Computed values

Task: estimate the r²SCAN+U result for Na2MgMnO4 in P2/m.
Answer: total magnetic moment per atom 0.00 μB/atom

Task: estimate the r²SCAN+rVV10 result for CoAlSb2Se6 in P2_1/m.
Answer: total magnetic moment per atom 0.00 μB/atom

Q: What does r²SCAN+rVV10 give for CsZn4Sb3 in P4/mmm?
A: The total magnetic moment per atom is 0.00 μB/atom.

Task: estimate the r2SCAN result for U3P2S4 in Pmmn (remark: the magnetic order is undecided).
Answer: total magnetic moment per atom 0.86 μB/atom

Q: What does r²SCAN+rVV10 give for calcium chloride iodide in P2_1/c?
A: The total magnetic moment per atom is 0.00 μB/atom.

Task: estimate the PBE result for KLuO2 in P6_3/mmc.
Answer: total magnetic moment per atom 0.00 μB/atom

Task: estimate the PBE result for LiFeCl4 in Pmn2_1.
Answer: total magnetic moment per atom 0.00 μB/atom

Q: What does r2SCAN give for LaHTe in P-6m2?
A: The total magnetic moment per atom is 0.00 μB/atom.

Task: estimate the r2SCAN result for RbPd2Tl in Cmmm.
Answer: total magnetic moment per atom 0.00 μB/atom

Q: What does r2SCAN give for CrTi3N4 in Pm-3m?
A: The total magnetic moment per atom is 0.29 μB/atom.

Task: estimate the r²SCANh result for MgCd2(O2)3 in C2/m.
Answer: total magnetic moment per atom 0.00 μB/atom

Q: What does r²SCAN+U give for Ra2NiRhO6 in Fm-3m?
A: The total magnetic moment per atom is 0.00 μB/atom.

Q: What does r2SCAN give for Mn3FeSe5 in P1?
A: The total magnetic moment per atom is 1.00 μB/atom.

Q: What does r2SCAN give for SmHS in P-6m2 (remark: 4f moments left out)?
A: The total magnetic moment per atom is 0.00 μB/atom.

Task: estimate the r²SCAN+rVV10 result for UNbO4(OH)2 in P2_1 (remark: the magnetic order is undecided).
Answer: total magnetic moment per atom 0.00 μB/atom

Q: What does r2SCAN give for LuNbB4 in P6/mmm?
A: The total magnetic moment per atom is 0.00 μB/atom.

Q: What does HSE06 give for Rb2ThO2Cl2 in I4/mmm?
A: The total magnetic moment per atom is 0.00 μB/atom.

Q: What does r2SCAN give for SrSiB2N4 in P31c?
A: The total magnetic moment per atom is 0.00 μB/atom.

Q: What does PBE give for Rh5In6 in P4/mmm?
A: The total magnetic moment per atom is 0.00 μB/atom.

Task: estimate the r2SCAN result for Zn3InGaO6 in R3m.
Answer: total magnetic moment per atom 0.00 μB/atom

Task: estimate the HSEsol result for K2WS4 in Pnma.
Answer: total magnetic moment per atom 0.00 μB/atom

Task: estimate the r²SCAN+rVV10 result for potassium nickel trichloride in Imma.
Answer: total magnetic moment per atom 0.00 μB/atom

Q: What does r2SCAN give for TlScZrS6 in C2/m?
A: The total magnetic moment per atom is 0.00 μB/atom.

Q: What does r2SCAN give for Mn4GeAs in P4mm?
A: The total magnetic moment per atom is 0.00 μB/atom.

Q: What does r²SCANh give for K2HgSiO4 in I-4?
A: The total magnetic moment per atom is 0.00 μB/atom.

Q: What does r2SCAN give for K3Bi2(PO4)3 in P6_3/m?
A: The total magnetic moment per atom is 0.00 μB/atom.

Task: estimate the r²SCAN+rVV10 result for TlCuMn2Te4 in Cmcm.
Answer: total magnetic moment per atom 1.02 μB/atom

Q: What does r²SCAN+rVV10 give for NiAs-type nickel(II) sulfide?
A: The total magnetic moment per atom is 0.00 μB/atom.

Q: What does r2SCAN give for La4Mg2PdSi3 in Immm?
A: The total magnetic moment per atom is 0.00 μB/atom.

Task: estimate the r2SCAN result for Dy3In14Mo4S32 in R3m (remark: 4f moments left out; the magnetic order is undecided).
Answer: total magnetic moment per atom 0.02 μB/atom

Task: estimate the r²SCAN+rVV10 result for K3O(NO3) in R3m.
Answer: total magnetic moment per atom 0.00 μB/atom

Task: estimate the r2SCAN result for Na11O4N in I4/m.
Answer: total magnetic moment per atom 0.00 μB/atom